formula	symmetry	system	functional	result
Ag₂BaO₄	I4₁/a	(110) face	DFT-r2SCAN	work function φ 5.0 eV
SnCa₆Te₇F₄₂	R3	(21-31) face	DFT-r2SCAN	specific surface energy 0.1 J m⁻²